crystal & symmetry & case & method & remark & result & experiment \\
\hline
CdBi2HfO6 & R3, #146 & on the lattice of MgBi2HfO6 & HSE06 & - & computed smallest valence-to-conduction band gap at the same k-point 4.325 eV & - \\
Ca2Na2SeTeF2 & P4mm & - & HSE06 & - & computed smallest valence-to-conduction band gap at the same k-point 2.692 eV; hole effective mass (harmonic mean over directions) 0.619 m_0; Voigt–Reuss–Hill shear modulus 16.91 GPa; Hill-averaged Young's modulus 44.93 GPa; elastic stiffness coefficient c11 78.73 GPa; elastic stiffness coefficient c12 21.55 GPa & - \\
Cs2CdO2 & I4/mmm, #139 & - & revTPSS & - & computed smallest valence-to-conduction band gap at the same k-point 1.967 eV & - \\
SiBr4 & I-42m, #121 & at 4 GPa & evGW@r2SCAN & - & computed smallest valence-to-conduction band gap at the same k-point 7.154 eV & - \\
CsCuC2 & P4/mmm & on the lattice of RbCuC2 & HSE06 & - & computed smallest valence-to-conduction band gap at the same k-point 2.723 eV & - \\
ScInZnSe3 & Cmcm, #63 & -1% biaxial strain in the (010) plane & r2SCAN+rVV10 & - & computed smallest valence-to-conduction band gap at the same k-point 1.416 eV & - \\
LiCaCoH6 & F-43m, #216 & - & M11-L & - & computed smallest valence-to-conduction band gap at the same k-point 3.967 eV & - \\
Zn2SiO4 & I-42m, #121 & at 6 GPa & r2SCAN & - & computed smallest valence-to-conduction band gap at the same k-point 3.976 eV & Zn2SiO4 (willemite, R-3) at ambient pressure: band gap 5.4 eV \\
Li2ZnSiS2Se2 & C2, #5 & - & HSE06 & - & computed smallest valence-to-conduction band gap at the same k-point 3.481 eV & - \\
TaIrSi & F-43m, #216 & -4.5% uniaxial strain along [111], other dimensions held & r2SCAN & - & computed smallest valence-to-conduction band gap at the same k-point 1.510 eV & - \\
SnCN2 & P6_3/mmc, #194 & - & HSE06 & doubtful & computed smallest valence-to-conduction band gap at the same k-point 2.221 eV & - \\
LaYCN2O2 & P3m1 & at 15 GPa & HSE06 & - & computed smallest valence-to-conduction band gap at the same k-point 5.343 eV & - \\
CuInGeS4 & I-4, #82 & +3% biaxial strain in the (100) plane & DD-RSH-CAM & - & computed smallest valence-to-conduction band gap at the same k-point 2.743 eV & - \\
Rb2ZnGeS4 & I-42m & - & DD-RSH-CAM & - & computed smallest valence-to-conduction band gap at the same k-point 4.937 eV & - \\
CdMgSSe & P-4m2 & - & r2SCAN & - & computed smallest valence-to-conduction band gap at the same k-point 2.248 eV & - \\
AgInGeSe4 & I-4, #82 & +1.5% uniaxial strain along [001], other dimensions held & r2SCAN & - & computed smallest valence-to-conduction band gap at the same k-point 1.326 eV & - \\
CsK4CuO2S & P4/mmm, #123 & - & r2SCAN & - & computed smallest valence-to-conduction band gap at the same k-point 1.552 eV & - \\
ordered Rb0.5Cs0.5YSe2 & P-6m2, #187 & - & LDA (VWN) & - & computed smallest valence-to-conduction band gap at the same k-point 2.409 eV & - \\
CdTe & - & +3% uniaxial strain along [001] & HSE06 & - & computed smallest valence-to-conduction band gap at the same k-point 1.441 eV & unstrained CdTe (sphalerite, F-43m): band gap 1.5 eV (at Γ) \\
AgBS2 & C2/c & -3% biaxial strain in the (001) plane & LDA & - & computed smallest valence-to-conduction band gap at the same k-point 1.592 eV & - \\
BeAgVO4 & I-4, #82 & - & MN15-L & - & computed smallest valence-to-conduction band gap at the same k-point 2.658 eV & - \\
ordered Sc0.25Ga0.25Al0.5N & P3m1, #156 & +0.5% uniaxial strain along [0001] & HSE06 & - & computed smallest valence-to-conduction band gap at the same k-point 4.316 eV & - \\
ordered Cs0.5Li0.5GaS2 & I-4, #82 & - & r2SCAN+D3(BJ) & - & computed smallest valence-to-conduction band gap at the same k-point 2.536 eV & - \\
ordered InP0.5As0.5 & R3m, #160 & - & HSE06 & - & computed smallest valence-to-conduction band gap at the same k-point 0.772 eV & - \\
CuScSi2O6 & R32, #155 & - & HSEsol & - & computed smallest valence-to-conduction band gap at the same k-point 3.258 eV & - \\
Al3PAsSb & C222_1, #20 & - & HSE06 & - & computed smallest valence-to-conduction band gap at the same k-point 1.845 eV; hole effective mass (harmonic mean over directions) 0.330 m_0 & - \\
AlAsO4 & P3_121, #152 & - & LDA & - & computed smallest valence-to-conduction band gap at the same k-point 4.267 eV & - \\
B6P2AsSb3 & P3m1 & - & HSE06 & - & computed smallest valence-to-conduction band gap at the same k-point 1.510 eV; hole effective mass (harmonic mean over directions) 0.276 m_0 & - \\
Bi2SO6 & Ccce, #68 & - & PBEsol & - & computed smallest valence-to-conduction band gap at the same k-point 2.507 eV & - \\
Mg2Ge2PBi3 & C2, #5 & +2.25% shear strain between [001] and [010] & M11 & doubtful & computed smallest valence-to-conduction band gap at the same k-point 3.821 eV & - \\
CaWO4 & P2/c, #13 & +0.8% biaxial strain in the (100) plane & PBEsol & - & computed smallest valence-to-conduction band gap at the same k-point 3.603 eV & - \\
B6Sb5P & P31m, #157 & - & rev-vdW-DF2 & - & computed smallest valence-to-conduction band gap at the same k-point 1.156 eV & - \\